DFT (r2SCAN) gives the (010) marcasite-type osmium ditelluride surface (9.6 Å film) a mean distance to the nearest neighbour of 2.588 Å, a distance between the film's outermost nuclei of 8.281 Å and a shortest distance between two atoms of 2.509 Å. DFT (r2SCAN) gives the (100) surface of BaLaFeO4 (barium lanthanum iron oxide) (I4mm) (5.6 Å film) (remark: doubtful: the gap is so narrow that the bands may be crossed or inverted) a calculated band gap of 0.07 eV. DFT (r2SCAN) predicts that KLiMgO2 (potassium lithium magnesium oxide) (C2/m) has a mean electron mass of 0.46 m_e. DD-r²SCANH gives LiAlSi2O6 (C222) a calculated widest gap near the Fermi level of 9.564 eV and a calculated gap between filled and empty levels of 9.564 eV. hybrid DFT (HSE06) gives the Ag_Y defect in ThSi2-type yttrium disilicide (I4_1/amd) (1 in 18) a density of states within about 0.4 eV of the Fermi level of 0.338 states/eV per atom. DD-RSH-CAM predicts that Bi substituting for S in Rb2Pt3S4 (Fmmm) (1 in 16) has a calculated widest gap near the Fermi level of 1.522 eV, a net spin moment of the cell of 1 μB and a largest spin moment on one atom of 0.182 μB. r²SCAN+D3(BJ) predicts that the V_I× defect in Ca2CdI6 (calcium cadmium iodide) (P-31m) (27-atom cell) has a mean outward shift of the defect site's first shell of neighbours of 0.037 Å and a largest shift of a host atom of 0.311 Å. DFT (LDA) gives the (100) surface of Hg2Zn3Se5 (mercury zinc selenide) (Imm2) (4.1 Å film) (remark: doubtful: it includes the strain energy of another functional's geometry) a surface energy of 0.34 J/m2. DFT (r2SCAN) gives Ru2CuO6 (ruthenium copper oxide) (P4_2/mnm) a volume of 10.2 Å³/atom. DFT (LDA) gives intermetallic Sr6NiPt (P312) a calculated band gap of 0.00 eV. HSEsol predicts that the (110) surface of Zr3ZnN (zirconium zinc nitride) (Cmcm) (12.7 Å film) (remark: doubtful: it includes the strain energy of another functional's geometry) has a surface energy of 2.33 J/m2. hybrid DFT (HSE06) predicts that a neutral Se-on-Hg antisite (next to 4 Te) in Hg2SeTe (R3m) (32-atom cell) has a calculated widest gap near the Fermi level of 0.372 eV and a calculated gap between filled and empty levels of 0.372 eV.